RPBE run on the Σ13 (320)[001] symmetric tilt grain boundary in rock-salt ZrN (remark: not checked against measurements) finished: work of separation = 1.65 J/m²
r2SCAN + transition-state theory run on an O vacancy in amorphous InGaZnO4 (cooled at 3 K/ps), 168-atom sample no. 6 (remark: a learned potential made the glass; not checked against measurements) finished: log10 of the defect's diffusivity in cm²/s (at 100 °C, Fermi level at the conduction band minimum, with trapping at charge 0) = -19.4, log10 of the defect's diffusivity in cm²/s (at 200 °C, Fermi level at the conduction band minimum, with trapping at charge 0) = -15.6, log10 of the defect's diffusivity in cm²/s (at 300 °C, Fermi level at the conduction band minimum, with trapping at charge 0) = -13.1, log10 of the defect's diffusivity in cm²/s (at 400 °C, Fermi level at the conduction band minimum, with trapping at charge 0) = -11.4
HSE06 on r2SCAN geometries run on amorphous indium gallium oxide with an atomic In:Ga ratio of 1:5, O atom (bonded to 1 In and 2 Ga; 2.61 Å from the defect) at an O vacancy (charge 0; the missing O was bonded to 3 Ga; nearest metals Ga at 1.5 Å, Ga at 1.8 Å, Ga at 2.1 Å, Ga at 3.2 Å and Ga at 3.5 Å) (remark: such values missed their lab check; a learned potential made the glass) finished: quadrupole coupling C_Q of ¹⁷O = 5.24 MHz
scalar-relativistic CCSD(T) run on palladium–antimony neutral-atom pair in isolation, lowest electronic state found, unrestricted calculation (remark: unlike r2SCAN's) finished: net number of unpaired spins (1.2 Å apart) = 1, net number of unpaired spins (1.6 Å apart) = 1
HSE06 (relaxed in HSE06) run on H-occupied O vacancy in amorphous Ga-Zn oxide with Ga:Zn = 2:1, site-averaged value (remark: a learned potential made the glass; not checked against measurements; leaves out levels buried in the valence band, so may be too shallow; some of its traps are shallow in r2SCAN, and may ionise in a larger cell) finished: filled Kohn-Sham defect level relative to the conduction band minimum (charge -1) = -1.75 eV
transition-state theory on r2SCAN+rVV10 run on Ti(0001) with 3.4×10¹⁴ Br/cm² on its terrace, etch step *TiBr + *Br → TiBr2(g) (the Ti is an adatom, and takes Br from the terrace), 1.19 nm² surface cell (remark: not checked against measurements; a higher saddle may lie on the way; r2SCAN+rVV10's magnetism here may be an artefact; the products lie above the transition state) finished: log10 of the rate constant of crossing the barrier in s⁻¹ (25 °C) = 10.9, log10 of the rate constant of crossing the barrier in s⁻¹ (250 °C) = 11.7, log10 of the rate constant of crossing the barrier in s⁻¹ (600 °C) = 12.0
r2SCAN-D4//ωB97X-D3(BJ) run on dissociative (e,2e) reaction of gas-phase OsO4 leading to neutral OsO3 and the O⁺ ion (remark: not checked against measurements) finished: thermochemical threshold energy at 0 K = 18.78 eV
HISS run on interstitial hydrogen near the interface between amorphous HfO2 and the underlying amorphous InGa3Zn2O8, distance to interface 1 = 0.9 Å, in a-InGa3Zn2O8, CN(O) = 1 at q = +1, CN(O) = 1 at q = -1 (remark: one site in one model; one charge is only metastable; the glass itself may hold the carrier; includes a wider rearrangement of the stack; the H stays a proton, with its electrons on the stack's own atoms; the same calculation in HSE06 missed its lab check) finished: transition level above valence band of amorphous InGa3Zn2O8 (+1/-1) = 4.69 eV
PBEsol on HSE06 geometries run on a-SiO2/a-InGaZnO4 stack, model's 9 Ga atoms bonded to four O in the amorphous InGaZnO4 in a stack (remark: atoms' shifts narrowly missed their lab check; one small model of the interface) finished: mean initial-state Ga 2p binding-energy shift (relative to the mean line inside the amorphous InGaZnO4) = 0.06 eV, lowest initial-state Ga 2p binding-energy shift (relative to the mean line inside the amorphous InGaZnO4) = -0.23 eV, highest initial-state Ga 2p binding-energy shift (relative to the mean line inside the amorphous InGaZnO4) = 0.65 eV
CCSD(T)//ωB97X-D3(BJ) run on gas-phase dissociative electron attachment e⁻ + PEt → P⁻ + C2H5 (remark: not checked against measurements) finished: thermochemical threshold energy at 0 K = 1.83 eV
r2SCAN run on GaAs in F-43m, No. 216, under [100] uniaxial tensile stress finished: transverse strain (along [010], at 1% tensile strain) = -0.3 %, transverse strain (along [010], at 2.5% tensile strain) = -0.7 %, transverse strain (along [010], at 5% tensile strain) = -1.4 %, transverse strain (along [010], at 7.5% tensile strain) = -1.9 %, transverse strain (along [010], at 10% tensile strain) = -2.4 %, transverse strain (along [010], at 12.5% tensile strain) = -2.8 %
r2SCAN+rVV10 run on (2×1)-reconstructed Si(001) with one substitutional Ga opposite the first atom in the same dimer and H coverage outside the active site, reaction Cl* + H* → HCl(g) (recombinative desorption) at neighbouring atoms of two dimers in one row (Si-Cl and Si-H), no H on Ga, 2.36 nm² surface cell (remark: not checked against measurements) finished: reaction energy (to the separated products) = 3.09 eV, reaction energy (to the adsorbed products, before desorption) = 2.84 eV, desorption energy of the gaseous product = 0.25 eV